Simulation summary

[r2SCAN+rVV10] pristine Mo(110), full inhibitor layer of (diethylamino)trimethylsilane (bound by SiMe3(NEt2) → C4H10N* + SiC3H9*), lateral cell area 1.54 nm², 1.3 molecules per square nanometre: mean length of the N-Mo bonds to the surface = 2.22 Å, mean Bader charge of a molecule's largest adsorbed fragment = -0.61 e, change in the cell's dipole moment from the uninhibited surface (positive if its positive end points outward) = 1.32 e Å